Simulation summary

## yttrium scandium tantalum oxide YScTa2O8 (space group P2, No. 3)
r2SCAN results
mean atomic volume: 12 Å³/atom

## Rh (elemental rhodium) (space group Fm-3m, No. 225), (110) surface, 6.7 Å thick film
PBE results
average DOS within approximately ±0.2 eV of the Fermi level: 1.825 states/eV per atom

## HfNbZr2Ti2N6 (space group Amm2, No. 38)
PBEsol results
formation energy per atom: -1.8 eV per atom

## Ga2Al3NP4 (space group Cm), (010) surface, 3.7 Å film
PBEsol results
surface energy σ: 0.7 J m⁻²

## CdCl2 (cadmium dichloride) (space group R-3m, No. 166), freestanding sheet, 3L
rev-vdW-DF2 results
energy of cleavage: 0.2 J m⁻²

## ordered Ge0.25Si0.75O2 (space group Cmmm, No. 65), V_Si[0] (site 1 of 2), 24-atom supercell, referenced to the pure elements
SevenNet-0+D3(BJ) (machine-learned potential) results
defect formation energy: 15.3 eV

## PtTe2 (platinum ditelluride), P_Te in a sheet, 7.14% P doping
r2SCAN results
thickness between the outermost atoms: 2.853 Å
⟨d⟩ from the doped site to its 3 NNs: 2.384 Å
relative change in area per atom: -0.966 %

## alpha-cristobalite GeO2 (space group P41212), (001) surface, 10.8 Å film
HSE06@PBE results
conduction band minimum below the vacuum level: 5.3 eV

## W2S3Se (space group P3m1), neutral Se-on-W antisite (next to 3 S and 3 Se), 24-atom cell, from the pure elements
PET-OMat-S+D3(BJ) (machine-learned potential) results
defect formation energy: 5.2 eV

## La2Sn2O7 (space group Fd-3m), neutral O vacancy (next to 4 La), 44-atom cell, from the pure elements
r2SCAN results
defect formation energy: 7.6 eV

## NiSe (nickel monoselenide) (space group P4/nmm, No. 129)
MACE-MPA-0 (machine-learned potential) results
remark: doubtful: it includes the strain energy of another functional's geometry
formation energy per atom: -0.2 eV per atom
measured: NiSe (phase not stated): formation enthalpy = -74.9 kJ/mol (298 K)

## wurtzite aluminium nitride
LDA results
remark: doubtful: it includes the strain energy of another functional's geometry
formation energy per atom: -1.8 eV per atom
measured: formation enthalpy = -318.6 kJ/mol (hexagonal)

## AlBN2(11-20) surface (space group P3m1, No. 156), 10.0 Å thick film
PBEsol results
average nearest-neighbor distance: 1.599 Å
height difference between the highest and lowest nuclei in the film: 8.879 Å
minimum atomic pair distance r_min: 1.442 Å

## ordered Cd0.5Hg0.5S0.5Se0.5 (space group P3m1, No. 156)
MACE-MPA-0 (machine-learned potential) results
mean atomic volume: 29 Å³/atom

## ReSSe (space group R3m, No. 160)
PBE+D3(BJ) results
lattice constant a: 3.128 Å
lattice constant c: 18.88 Å
crystallographic density Dx: 9.256 g/cm3
average nearest-neighbor distance: 2.435 Å
mean separation ⟨d⟩ between rhenium and its 6 closest neighbors: 2.472 Å

## HfTiS2Se2 (space group P2/m)
LDA results
remark: doubtful: it includes the strain energy of another functional's geometry
formation energy per atom: -1.4 eV per atom